* CF3 adsorbed on hydroxylated monoclinic HfO2(-111), with 2.3 terminal OH and 2.3 bridging OH per nm², coverage 0.76 per nm², intact: r2SCAN+rVV10 (remark: a bond of the surface opens) slab deformation energy 3.82 eV, adsorbate preparation energy 0.67 eV, adsorbate-surface interaction energy relative to the deformed fragments -5.60 eV, nonlocal dispersion contribution to the adsorption energy -0.26 eV, ΔZPE of adsorption 0.07 eV, harmonic wavenumber of the highest-frequency adsorbate mode 1430 cm-1
* self-trapped holes (a peroxide at charge +2) in amorphous InGaZnO4 of low density (4.75 g/cm³), on atoms within a few Å of an O site at the top of the valence band, originally bonded to Zn at 2.00 Å, Zn at 2.07 Å, Zn at 2.18 Å, In at 2.20 Å, Fermi level at the conduction band minimum, against the perfect film: DD-PBE0 (remark: a learned potential made the glass; not checked against measurements, and a related check on crystals missed; one site in one model) energy required to form the defect in charge state +2 5.40 eV
* *Al(CH₃)₃Cl → *Al(CH₃)₃ + *Cl over W(110): harmonic transition-state theory on r2SCAN+rVV10//rev-vdW-DF2 (remark: the same calculation in rev-vdW-DF2 missed its lab check on barriers; a bond is so stretched that an adsorbate may be little more than its pieces; the barrier may be far too high, as the path may not begin at the reactant's lowest pose; further bonds break past the saddle) decadic logarithm of the forward rate coefficient in s⁻¹ at 200 °C -3.4, decadic logarithm of the forward rate coefficient in s⁻¹ at 300 °C -0.3, decadic logarithm of the forward rate coefficient in s⁻¹ at 400 °C 1.8
* a-InZnO (In:Zn = 1:5), Zn atom (bonded to 4 O; to 5 O without the defect; 2.27 Å from the defect) at an O vacancy holding one H (charge +1; as H on metal; the missing O was bonded to 4 Zn; nearest metals Zn at 1.8 Å, Zn at 1.8 Å, Zn at 2.4 Å, Zn at 2.9 Å and Zn at 3.1 Å): DFT (r2SCAN) (remark: such values missed their lab check; a learned potential made the glass) C_Q (e²qQ/h) of ⁶⁷Zn -21.0 MHz, asymmetry parameter of the nuclear quadrupole interaction 0.20
* CuAl₂ in I4/mcm, tetragonal, vacancy-mediated Pd diffusion, substitutional on the Al site, paired with V_Al: DFT (r2SCAN) (remark: this method missed its lab check) diffusion activation energy at constant vacancy concentration 0.70 eV
* gas-phase dissociation NbF5(PH3)⁺ (in loosely held pieces) → NbF4(PH3)⁺ + F: ωB97M-V//ωB97X-D3(BJ) (remark: not checked against measurements; DFT may falsely share the charge between the ion's pieces) ΔE of dissociation at 0 K 2.92 eV
* wurtzite AlN with Mg on 16.7% of the cation sites and Si on 16.7% of the cation sites, (0001) film at -2% biaxial strain, one quasi-random Al32Mg8Si8N48 cell, single domain: r2SCAN+rVV10 clamped-ion piezoelectric constant e33 -0.51 C/m2, ion-relaxation contribution to e33 1.60 C/m2, clamped-ion C33 508 GPa
* Ba_Mo defect in a free-standing 2H-MoS₂ monolayer: r2SCAN+rVV10 (remark: the same atoms are lower as another defect; such values missed their lab check) (+1/0) charge transition level above the VBM 0.09 eV, (+1/0) charge transition level below the CBM 1.67 eV, (+1/0) charge transition level relative to the vacuum level -6.07 eV, (0/-1) charge transition level above the VBM 1.05 eV, (0/-1) charge transition level below the CBM 0.71 eV, (0/-1) charge transition level relative to the vacuum level -5.11 eV